Task: estimate the HISS result for H at an interstitial site in amorphous In-Ga-Zn oxide (In:Ga:Zn = 2:3:1 at. ratio) (Fermi level at the conduction band minimum, against ½H2) (remark: a learned potential made the glass; the activation energy is too high, to judge by measurements).
Answer: standard deviation over samples of the lowest formation energy plus long-range migration barrier (charge +1) 0.12 eV